Calculated properties

PbCoGdSi2 in Fmm2, orthorhombic by PBEsol+SOC -> density of states within about 0.4 eV of the Fermi level 0.739 states/eV per atom, largest spin moment on one atom 6.677 μB, largest orbital moment on one atom, in size 0.128 μB